We ran r²SCAN on SrMgAg₂Au₃ in C2, monoclinic and found that its formation energy from the elements is -0.48 eV/atom.